Computed values

At the r2SCAN+rVV10 level, tetrakis(dimethylamido)hafnium adsorbed on a full inhibitor layer of CF3C2H4SH (bound by CF3C2H4SH → C3H4SF3* + ½ H2; 5.7 per nm²) on Ru (0001), bare (in-plane cell area 1.57 nm²) (remark: not checked against measurements) shows a molecular adsorption energy (negative if bound) of -0.54 eV.
According to transition-state theory on optB88-vdW//r2SCAN+rVV10, the reaction O-[C3H9Si]* + InMe3 → O-InMe2* + [C3H9Si]Me (InMe3 = trimethylindium) at a full inhibitor layer of (dimethylamino)trimethylsilane (bound by SiMe3(NMe2) + H* → SiC3H9* + C2H7N; 2.5 per nm²) on amorphous HfO2 surface with an OH density of 6.7 nm⁻² (1.19 nm² supercell, gas pressure 10 Pa) (remark: not checked against measurements; from a constrained structure, not a true saddle; one patch of a glass that a learned potential made; with estimated vibrations) has a log10 of the rate constant of the reaction from the adsorbed state in s⁻¹ (250 °C) of -2.8.
At the optB88-vdW//r2SCAN+rVV10 level, the reaction Ru(PhEt)(Et-chd) → Ru(PhEt)* + Et-chd (with further changes of bonds; Ru(PhEt)(Et-chd) = (1-ethyl-1,4-cyclohexadiene)(ethylbenzene)ruthenium) on α-cristobalite SiO2(101) slab with 4.9 Si-H terminations per nm² of surface (in-plane cell area 1.63 nm²) (remark: not checked against measurements; other bonds change too) shows a reaction energy (from the separated reactants to the separated products) of 0.95 eV.
At the transition-state theory on rev-vdW-DF2//r2SCAN+rVV10 level, the reaction [CH3O3S]* + Ru(tmm)(CO)3 → [CH3O3S]Ru(tmm)(CO)2* + CO (Ru(tmm)(CO)3 = tricarbonyl(trimethylenemethane)ruthenium) at a full inhibitor layer of methanesulfonic acid (bound by MeSO3H → CH3SO3* + ½ H2; 5.6 per nm²), less one molecule per cell, on bare TiN(100) (1.78 nm² cell, gas at 10 Pa) (remark: not checked against measurements; from a constrained structure, not a true saddle; its electronic state is in doubt; with estimated vibrations) shows a Arrhenius activation energy of the reaction from the adsorbed state (250 °C) of 1.98 eV, a log10 of the rate constant of the reaction from the adsorbed state in s⁻¹ (250 °C) of -7.7, a log10 of the reverse rate constant in s⁻¹ (250 °C) of 2.5 and a log10 of the reaction probability per collision (250 °C) of -20.0.
According to rev-vdW-DF2//r2SCAN+rVV10, Mo(CO)6 adsorbed on a full inhibitor layer of aniline (bound by aniline → C6H6N* + ½ H2; 2.7 per nm²) on W (110), bare (in-plane cell area 1.48 nm²) (remark: not checked against measurements) has a molecular adsorption energy (negative if bound) of -0.50 eV.
At the transition-state theory on r2SCAN+rVV10 level, the reaction [C6H6N]* + Ru(EtCp)2 → EtCp* + [C6H6N]Ru(EtCp) (Ru(EtCp)2 = bis(ethylcyclopentadienyl)ruthenium) at a full inhibitor layer of aniline (bound by aniline → C6H6N* + ½ H2; 3.9 per nm²) on Cu (100), bare (1.01 nm² supercell, gas pressure 10 Pa) (remark: not checked against measurements; a higher saddle may lie on the way; a surface atom is drawn up, over an unknown barrier; an inhibitor lifts off the surface, over an unknown barrier; crowded by its periodic images; from a constrained structure, not a true saddle; the true top may be higher; with estimated vibrations) shows a log10 of the net rate per site in s⁻¹, ignoring competing reactions (150 °C) of -42.8, a log10 of the net rate per site in s⁻¹, ignoring competing reactions (250 °C) of -34.7 and a log10 of the net rate per site in s⁻¹, ignoring competing reactions (350 °C) of -29.3.
At the transition-state theory on optB88-vdW//r2SCAN+rVV10 level, the reaction Mo(CO)6 → Mo(CO)5* + CO* at a full inhibitor layer of 2,2,6,6-tetramethyl-3,5-heptanedione (enol) (bound by Hthd → C11H19O2* + ½ H2; 1.3 per nm²) on bare Mo(110) (1.54 nm² cell, gas at 10 Pa) (remark: not checked against measurements; from a constrained structure, not a true saddle; the rate leaves out the wait in a deeper state, so may be far too fast; the top may be a constrained point on the way into the layer; with estimated vibrations) shows a log10 of the net rate per site in s⁻¹, ignoring competing reactions (150 °C) of 3.0, a log10 of the net rate per site in s⁻¹, ignoring competing reactions (250 °C) of 1.8 and a log10 of the net rate per site in s⁻¹, ignoring competing reactions (350 °C) of 1.0.
According to transition-state theory on optB88-vdW//r2SCAN+rVV10, the reaction MoOF3* + H2 → MoHF3(OH)* on disordered RuO2 layer on Ru(0001), with 3.8 OH per nm² (a model of ruthenium's native oxide), carrying the product of O-H* + MoOF4 → O-MoOF3* + HF (1.57 nm² supercell, gas pressure 10 Pa) (remark: not checked against measurements; its electronic state is in doubt; one patch of a glass that a learned potential made; the product can fall back, so it assumes a further step that takes 1 s; with estimated vibrations) has a log10 of the net rate per site in s⁻¹, ignoring competing reactions (150 °C) of -24.7, a log10 of the net rate per site in s⁻¹, ignoring competing reactions (250 °C) of -22.2, a log10 of the net rate per site in s⁻¹, ignoring competing reactions (350 °C) of -20.6 and a log10 of the net rate per site in s⁻¹, ignoring competing reactions (450 °C) of -19.4.
At the transition-state theory on r2SCAN+rVV10 level, the reaction Hf(NMe2)4 → C8H23HfN4* + H* (by C-H scission; Hf(NMe2)4 = tetrakis(dimethylamido)hafnium) at a full inhibitor layer of aniline (bound by aniline → aniline*; 1.3 per nm²), less one molecule per cell, on Ir (111), bare (1.59 nm² supercell, gas pressure 10 Pa) (remark: not checked against measurements; with estimated vibrations) shows a Arrhenius activation energy of the reaction from the adsorbed state (250 °C) of 0.52 eV, a log10 of the prefactor of the reaction from the adsorbed state in s⁻¹ (250 °C) of 13.1, a log10 of the rate constant of the reaction from the adsorbed state in s⁻¹ (250 °C) of 8.1, a log10 of the reverse rate constant in s⁻¹ (250 °C) of 4.3 and a log10 of the reaction probability per collision (250 °C) of 0.0.